DFT results

crystal  method  remark  ion-clamped dielectric constant  static dielectric constant (electronic + ionic)
amorphous silicon aluminum oxynitride (Si0.78Al0.22O0.515N0.916)  r²SCAN+rVV10  a learned potential made the glass  3.49  7.69
amorphous Ta0.59Al0.18Zr0.18Ba0.05Ox  r²SCAN+rVV10  a learned potential made the glass  4.01  17.8
amorphous zirconium silicon oxynitride (Zr0.76Si0.24O1.172N0.552)  r²SCAN+rVV10  a learned potential made the glass  5.12  21.6
amorphous Ta72Ba28 oxide  r²SCAN+rVV10  a learned potential made the glass  3.88  16.9